Compound	Symmetry	System	Theory	Remark	Substitution energy [eV]
In₂GaAlAs₄	I-42m	tin atom occupying a gallium lattice site, 1 in every 5 substituted	DFT-HSE06	doubtful: it includes the strain energy of another functional's geometry	1.4
ZnTe	-	tin atom occupying a zinc lattice site, 1 in every 16 substituted	DFT-HSE06	-	2.0
Ca₂Ir₃RhP₄	C222	arsenic atom occupying a phosphorus lattice site (site 1 of 3), 1 in every 12 substituted	r2SCAN+SOC	doubtful: it includes the strain energy of another functional's geometry	0.9
Ti₃Ni₄Ge₂Si₂	C2/m	zinc atom occupying a nickel lattice site, 1 in every 12 substituted	PET-OMat-S (machine-learned potential)	-	1.3
MgSc₂Si₂	P4/mbm	niobium atom occupying a scandium lattice site, 1 in every 12 substituted	PET-OMat-S (machine-learned potential)	-	0.8
zinc-blende ZnS	F-43m	Te substituting for S, 1 in 16	DFT-r2SCAN	-	1.3
La₃Ir₈In	R3m	gallium atom occupying an indium lattice site, 1 in every 4 substituted	DFT-HSE06	-	-0.1
Sn₂TiO₄	P4₂/mbc	lutetium atom occupying a titanium lattice site, 1 in every 4 substituted	DFT-PBEsol	-	0.4
HfRu3C	Pm-3m	Ta substituting for Hf, 1 in 8	DFT-HSE06	doubtful: it includes the strain energy of another functional's geometry	1.2
wurtzite BP	P6₃mc	cobalt atom occupying a boron lattice site, 1 in every 24 substituted	SCAN+rVV10	doubtful: it includes the strain energy of another functional's geometry	2.8
Ga₅Al₃As₆Sb₂	Pm	selenium atom occupying an antimony lattice site (next to 1 Al and 3 Ga), 1 in every 4 substituted	PET-OMAD-S (machine-learned potential)	-	-0.8
Ag₂GaBO₄	I-4	zinc atom occupying a gallium lattice site, 1 in every 5 substituted	DFT-r2SCAN	-	2.3
Ag4InBi	F-43m	Sn substituting for In, 1 in 4	PET-MAD-S 1.6 (machine-learned potential)	-	0.2
LiInSe₂	I4₁/amd	chlorine atom occupying a selenium lattice site, 1 in every 16 substituted	PET-MAD-S 1.6 (machine-learned potential)	-	-1.2
Co₂In₃	P-3m1	nickel atom occupying a cobalt lattice site, 1 in every 12 substituted	MACE-MPA-0 (machine-learned potential)	-	-0.6
Li₂GeZrSe₄	P2/m	antimony atom occupying a selenium lattice site (next to 1 Ge, 3 Li and 2 Zr), 1 in every 16 substituted	DFT-PBEsol	-	2.3
Sb₂AsS₂	C2/m	tungsten atom occupying an arsenic lattice site, 1 in every 6 substituted	PET-MAD-S 1.6+D3(BJ) (machine-learned potential)	-	3.5
chalcopyrite-type CuPN₂	-	germanium atom occupying a nitrogen lattice site, 1 in every 16 substituted	DFT-r2SCAN	doubtful	4.5
chalcopyrite CdSiAs₂	I-42d	chlorine atom occupying an arsenic lattice site, 1 in every 16 substituted	DFT-PBEsol	-	0.4
ScGa₂AlN₄	Cmmm	iron atom occupying a gallium lattice site, 1 in every 8 substituted	SevenNet-l3i5 (machine-learned potential)	-	0.6
Ag2CuPTe4	I-4	Pd substituting for Ag (site 2 of 2), 1 in 8	MS0	doubtful: it includes the strain energy of another functional's geometry	0.0
Co3Ni3Si4	Pmm2	Pd substituting for Ni (next to 2 Co, 3 Ni and 6 Si), 1 in 12	MACE-MPA-0 (machine-learned potential)	-	0.1
Ti₄AgIn₃	Fmmm	cadmium atom occupying an indium lattice site (next to 4 Ag and 8 Ti), 1 in every 12 substituted	DFT-r2SCAN	-	0.6
SrSi2	P4332	Ge substituting for Si, 1 in 16	DFT (LDA)	doubtful: it includes the strain energy of another functional's geometry	-0.1